{"formula": "amorphous InZnO_x (In/Zn = 2/1)", "case": "O atom (bonded to 3 In and 1 Zn; 3.37 Å from the defect) at an O vacancy holding one H (charge +1; as H on metal; the missing O was bonded to 2 In and 2 Zn; nearest metals Zn at 1.8 Å, Zn at 2.0 Å, In at 2.1 Å, In at 3.0 Å and In at 3.7 Å)", "xc": "r²SCAN", "remark": "such values missed their lab check; a learned potential made the glass; includes a lasting rearrangement of the glass; the sign means little, as η is near 1", "oxygen-17 quadrupolar coupling C_Q [MHz]": 1.91, "quadrupolar asymmetry": 0.93}
{"formula": "amorphous InGaZnO_x (In/Ga/Zn molar ratio 1/3/2)", "case": "O atom (bonded to 1 In, 1 Ga and 1 Zn; 2.79 Å from the defect) at an O vacancy with one H 3.9 Å away (charge -1; as H on metal; the missing O was bonded to 2 Ga and 1 Zn; the metals nearest to the vacant site are Zn at 1.2 Å, Ga at 1.8 Å, Ga at 2.2 Å, Zn at 3.1 Å and Zn at 3.6 Å)", "xc": "LAK on r2SCAN geometries", "remark": "such values missed their lab check; a learned potential made the glass; metals trap two of the electrons, and in HSE06 such forms are almost never as stable as charge +1; includes a lasting rearrangement of the glass", "oxygen-17 quadrupolar coupling C_Q [MHz]": 4.14}
{"formula": "amorphous InGaZnO_x (In/Ga/Zn molar ratio 2/3/1)", "case": "O atom (bonded to 3 In and 1 Zn; 3.80 Å from the defect) at an O vacancy with one H 3.0 Å away (charge -1; as H on metal; the missing O was bonded to 2 Ga and 1 Zn; the metals nearest to the vacant site are Zn at 1.8 Å, In at 2.0 Å, In at 2.5 Å, Ga at 3.3 Å and Ga at 3.5 Å)", "xc": "r²SCAN", "remark": "such values missed their lab check; a learned potential made the glass; metals trap two of the electrons, and in HSE06 such forms are almost never as stable as charge +1; includes a lasting rearrangement of the glass", "oxygen-17 quadrupolar coupling C_Q [MHz]": 3.46, "quadrupolar asymmetry": 0.34}
{"formula": "amorphous GaZnO_x (Ga/Zn = 2/1)", "case": "O atom (bonded to 3 Ga; 3.97 Å from the defect) at an O vacancy with one H 3.5 Å away (charge -1; as H on metal; the missing O was bonded to 2 Ga and 1 Zn; the metals nearest to the vacant site are Ga at 1.3 Å, Ga at 1.8 Å, Zn at 2.1 Å, Ga at 3.2 Å and Ga at 3.5 Å)", "xc": "LAK on r2SCAN geometries", "remark": "such values missed their lab check; a learned potential made the glass; metals trap two of the electrons", "oxygen-17 quadrupolar coupling C_Q [MHz]": 5.41}
{"formula": "a-InGaZnO4 (cooling rate 3 K/ps)", "case": "O atom (neighbours Ga at 1.90 Å (which has 4 O), Zn at 1.96 Å (4 O), Ga at 1.97 Å (4 O), Zn at 2.12 Å (5 O); 3.67 Å from the defect) at interstitial H (charge -1; as H on metal; nearest metals Zn at 1.6 Å, Ga at 1.7 Å, Zn at 3.0 Å, Ga at 3.2 Å and In at 3.3 Å)", "xc": "r²SCAN", "remark": "such values missed their lab check; a learned potential made the glass; usually not the lowest form at this charge", "oxygen-17 quadrupolar coupling C_Q [MHz]": 2.35, "quadrupolar asymmetry": 0.16}
{"formula": "amorphous In-Zn oxide (In:Zn = 5:1)", "case": "O atom (bonded to 2 In and 1 Zn; 2.89 Å from the defect) at interstitial H (charge -1; as a hydroxyl; nearest metals In at 2.6 Å, In at 2.6 Å, In at 2.7 Å, Zn at 2.9 Å and In at 2.9 Å)", "xc": "HSE06 on r2SCAN geometries", "remark": "such values missed their lab check; a learned potential made the glass; it may ionize in a larger cell; metals trap two of the electrons, and in HSE06 such forms are almost never as stable as charge +1; includes a lasting rearrangement of the glass; the sign means little, as η is near 1", "oxygen-17 quadrupolar coupling C_Q [MHz]": -4.19}
{"formula": "amorphous InGaO_x (In/Ga = 1/1)", "case": "O atom (bonded to 1 In and 2 Ga at 1.82 to 2.07 Å), pristine, quenched model 5", "xc": "r²SCAN", "remark": "such values missed their lab check; a learned potential made the glass", "oxygen-17 quadrupolar coupling C_Q [MHz]": 4.81, "quadrupolar asymmetry": 0.23}
{"formula": "amorphous GaZnO_x (Ga/Zn = 1/1)", "case": "O atom (bonded to 2 Ga and 2 Zn; 3.38 Å from the defect) at an O vacancy with one H 2.5 Å away (charge -1; as H on metal; the missing O was bonded to 1 Ga and 2 Zn; the metals nearest to the vacant site are Ga at 1.6 Å, Zn at 1.7 Å, Zn at 2.2 Å, Ga at 2.9 Å and Ga at 3.3 Å)", "xc": "LAK on r2SCAN geometries", "remark": "such values missed their lab check; a learned potential made the glass; metals trap two of the electrons", "oxygen-17 quadrupolar coupling C_Q [MHz]": -4.17}
{"formula": "amorphous In-Ga-Zn oxide (In:Ga:Zn = 1:4:1)", "case": "O atom (bonded to 3 Ga; 3.33 Å from the defect) at an O vacancy (charge +2; the missing O was bonded to 1 In and 2 Ga; nearest metals Ga at 2.6 Å, In at 2.6 Å, Ga at 2.8 Å, Ga at 3.0 Å and Ga at 3.2 Å)", "xc": "LAK on r2SCAN geometries", "remark": "such values missed their lab check; a learned potential made the glass", "oxygen-17 quadrupolar coupling C_Q [MHz]": 3.95}
{"formula": "amorphous InGaZnO_x (In/Ga/Zn molar ratio 2/1/3)", "case": "O atom (bonded to 2 In, 1 Ga and 1 Zn at 1.90 to 2.20 Å), pristine, quenched model 5", "xc": "r²SCAN", "remark": "such values missed their lab check; a learned potential made the glass", "oxygen-17 quadrupolar coupling C_Q [MHz]": 2.76, "quadrupolar asymmetry": 0.21}
{"formula": "amorphous InGaO_x (In/Ga = 1/5)", "case": "O atom (bonded to 2 In and 1 Ga at 1.90 to 2.26 Å), pristine, quenched model 6", "xc": "r²SCAN", "remark": "such values missed their lab check; a learned potential made the glass", "oxygen-17 quadrupolar coupling C_Q [MHz]": 4.93, "quadrupolar asymmetry": 0.50}
{"formula": "amorphous InGaZnO_x (In/Ga/Zn molar ratio 1/1/2)", "case": "O atom (bonded to 2 Ga and 2 Zn; 3.91 Å from the defect) at an O vacancy with one H 3.1 Å away (charge -1; as H on metal; the missing O was bonded to 2 Ga and 1 Zn; the metals nearest to the vacant site are In at 1.8 Å, Zn at 2.1 Å, Ga at 2.7 Å, In at 3.0 Å and Ga at 3.1 Å)", "xc": "r²SCAN", "remark": "such values missed their lab check; a learned potential made the glass; it may ionize in a larger cell; metals trap two of the electrons, and in HSE06 such forms are almost never as stable as charge +1", "oxygen-17 quadrupolar coupling C_Q [MHz]": -1.54, "quadrupolar asymmetry": 0.69}
{"formula": "amorphous InGaO_x (In/Ga = 2/1)", "case": "O atom (bonded to 2 In and 1 Ga at 1.84 to 2.11 Å), pristine, quenched model 3", "xc": "r²SCAN", "remark": "such values missed their lab check; a learned potential made the glass; the sign means little, as η is near 1", "oxygen-17 quadrupolar coupling C_Q [MHz]": -4.09, "quadrupolar asymmetry": 0.96}
{"formula": "amorphous InGaZnO_x (In/Ga/Zn molar ratio 10/1/1)", "case": "O atom (bonded to 2 In, 1 Ga and 1 Zn; 3.51 Å from the defect) at interstitial H (charge -1; as a hydroxyl; nearest metals Ga at 2.4 Å, In at 2.6 Å, In at 2.7 Å, In at 2.7 Å and In at 3.2 Å)", "xc": "r²SCAN", "remark": "such values missed their lab check; a learned potential made the glass; metals trap two of the electrons, and in HSE06 such forms are almost never as stable as charge +1; includes a lasting rearrangement of the glass", "oxygen-17 quadrupolar coupling C_Q [MHz]": 2.41, "quadrupolar asymmetry": 0.68}
{"formula": "amorphous In-Ga-Zn oxide (In:Ga:Zn = 3:2:1)", "case": "O atom (bonded to 1 In, 1 Ga and 1 Zn; 3.40 Å from the defect) at an O vacancy holding two H (charge +2; as one H on metal and a hydroxyl; the missing O was bonded to 1 In, 1 Ga and 1 Zn; nearest metals Zn at 1.9 Å, Ga at 1.9 Å, In at 2.3 Å, Ga at 3.3 Å and In at 3.7 Å)", "xc": "r²SCAN", "remark": "such values missed their lab check; a learned potential made the glass", "oxygen-17 quadrupolar coupling C_Q [MHz]": 4.95, "quadrupolar asymmetry": 0.70}
{"formula": "amorphous InGaZnO_x (In/Ga/Zn molar ratio 4/1/1)", "case": "O atom (bonded to 2 In and 1 Ga; 3.79 Å from the defect) at interstitial H (charge -1; as H on metal; nearest metals Zn at 1.8 Å, In at 1.8 Å, Zn at 3.2 Å, Ga at 3.4 Å and Ga at 3.7 Å)", "xc": "HSE06 on r2SCAN geometries", "remark": "such values missed their lab check; a learned potential made the glass; usually not the lowest form at this charge; includes a lasting rearrangement of the glass", "oxygen-17 quadrupolar coupling C_Q [MHz]": 4.32}
{"formula": "amorphous In-Zn oxide (In:Zn = 1:1)", "case": "O atom (neighbours In at 2.03 Å (which has 5 O), In at 2.07 Å (6 O), In at 2.14 Å (6 O); 3.11 Å from the defect) at an O vacancy with one H 4.2 Å away (charge +1; as H on metal; the missing O was bonded to 3 In and 1 Zn; the metals nearest to the vacant site are In at 2.0 Å, In at 2.3 Å, In at 2.5 Å, Zn at 2.6 Å and Zn at 2.6 Å)", "xc": "r²SCAN", "remark": "such values missed their lab check; a learned potential made the glass", "oxygen-17 quadrupolar coupling C_Q [MHz]": 5.33, "quadrupolar asymmetry": 0.55}
{"formula": "amorphous Ga2O3", "case": "O atom (bonded to 3 Ga; 3.84 Å from the defect) at an O vacancy holding two H (charge 0; as two H on metals; the missing O was bonded to 3 Ga; nearest metals Ga at 1.9 Å, Ga at 2.2 Å, Ga at 2.6 Å, Ga at 2.7 Å and Ga at 2.9 Å)", "xc": "LAK on r2SCAN geometries", "remark": "such values missed their lab check; a learned potential made the glass", "oxygen-17 quadrupolar coupling C_Q [MHz]": 4.97}
{"formula": "amorphous In-Ga-Zn oxide (In:Ga:Zn = 1:2:1)", "case": "O atom (bonded to 1 In, 1 Ga and 1 Zn; to 2 In, 1 Ga and 1 Zn without the defect; 3.68 Å from the defect) at interstitial H (charge -1; as a hydroxyl; nearest metals Zn at 2.5 Å, Ga at 2.5 Å, Ga at 2.6 Å, Zn at 2.9 Å and Ga at 3.1 Å)", "xc": "HSE06 on r2SCAN geometries", "remark": "such values missed their lab check; a learned potential made the glass; it may ionize in a larger cell; metals trap two of the electrons, and in HSE06 such forms are almost never as stable as charge +1; includes a lasting rearrangement of the glass", "oxygen-17 quadrupolar coupling C_Q [MHz]": 6.17}